Computed values

Zr6FeSe2 (space group #189)
functional: r²SCAN
formation energy: -0.7 eV/atom

ε-titanium monoxide
functional: LDA
remark: doubtful: it includes the strain energy of another functional's geometry
formation energy: -3.2 eV/atom
observed: TiO (phase not stated): formation enthalpy -519.7 kJ/mol (298 K)

HfNbCr4 (space group #216)
functional: r²SCAN
formation energy: 0.1 eV/atom

Ca2MgGa7 (space group P-4m2)
functional: r²SCAN
formation energy: -0.4 eV/atom

ordered Ta0.5Nb0.5N (space group #57), SL with (m, n) = (2, 2)
functional: PET-OMat-S (machine-learned potential)
formation energy: -1.1 eV/atom

NbMoIr2Co4 (space group C2), 2 + 2 superlattice
functional: BEEF-vdW
remark: doubtful
formation energy: -0.2 eV/atom

Sc2VPO8 (space group #119), SL with (m, n) = (1, 1)
functional: PBEsol
formation energy: -3.0 eV/atom

Cs2SnGeI6 (space group #225), SL with (m, n) = (1, 1)
functional: LAK
remark: doubtful: it includes the strain energy of another functional's geometry
formation energy: -1.1 eV/atom

MoWCo8Pt2 (space group #31), SL with (m, n) = (2, 2)
functional: r²SCAN
remark: doubtful
formation energy: 0.0 eV/atom

IrSeF (space group #156)
functional: LDA
remark: doubtful: it includes the strain energy of another functional's geometry
formation energy: -0.7 eV/atom

silicon ditelluride (SiTe2) (space group #205)
functional: PET-OMat-S (machine-learned potential)
formation energy: 0.2 eV/atom

Ta2MoFe (space group #123)
functional: HSE06
remark: doubtful: it includes the strain energy of another functional's geometry
formation energy: 0.0 eV/atom

InBiTeSe (space group #160), SL with (m, n) = (1, 1)
functional: BLYP
formation energy: -0.4 eV/atom

YZn2AlGa (space group #129), SL with (m, n) = (1, 1)
functional: PBEsol
formation energy: -0.5 eV/atom

TaWRu4In2 (space group #166), SL with (m, n) = (1, 1)
functional: HSE06
formation energy: -0.3 eV/atom

Pt10SnPb (space group Pmmm), 1 + 1 superlattice
functional: HSE06
remark: doubtful: it includes the strain energy of another functional's geometry
formation energy: -0.2 eV/atom

LiNbO3-type zinc metastannate
functional: optB88-vdW
remark: doubtful: it includes the strain energy of another functional's geometry
formation energy: -1.7 eV/atom

chalcopyrite magnesium silicon arsenide
functional: PBEsol
formation energy: -0.3 eV/atom

PdCuTe2Se2 (space group #10), SL with (m, n) = (1, 1)
functional: HSE06
formation energy: -0.1 eV/atom

MgCoPtSi2 (space group #12), SL with (m, n) = (1, 1)
functional: PET-OMat-S (machine-learned potential)
formation energy: -0.5 eV/atom

PtAuAg2 (space group P-3m1), 3 + 3 superlattice
functional: r²SCAN
formation energy: -0.1 eV/atom

MnRuAs2P2 (space group P2/m), 1 + 1 superlattice
functional: PET-OMat-S (machine-learned potential)
formation energy: -0.4 eV/atom

Hg2SnGeAs2P2 (space group P-4), 2 + 2 superlattice
functional: SG4
formation energy: 0.0 eV/atom

Hf4GaSn (space group #57), SL with (m, n) = (2, 2)
functional: PET-MAD-S 1.6 (machine-learned potential)
formation energy: -0.4 eV/atom

BaSrCu6Si2 (space group #11), SL with (m, n) = (2, 2)
functional: PBEsol
formation energy: -0.2 eV/atom

RbTlF2 (space group #51), SL with (m, n) = (4, 4)
functional: OFR2
remark: doubtful: it includes the strain energy of another functional's geometry
formation energy: -2.1 eV/atom

molybdenum monoarsenide (MoAs) (space group #109)
functional: PBEsol
formation energy: -0.3 eV/atom

TaVSi4 (space group #129), SL with (m, n) = (2, 2)
functional: MACE-MPA-0 (machine-learned potential)
formation energy: -0.4 eV/atom

scheelite-type CaMoO4 (space group I41/a)
functional: HSE06
formation energy: -2.6 eV/atom
observed: formation enthalpy -1541.4 kJ/mol (single crystal, 298 K)

MgAgAs (space group #129)
functional: r2SCAN+D3(BJ)
formation energy: -0.4 eV/atom

AgAsSe (space group #62)
functional: r²SCAN
formation energy: -0.1 eV/atom

monoclinic Ba2BiSbO6, SL with (m, n) = (1, 1)
functional: PBEsol
formation energy: -2.2 eV/atom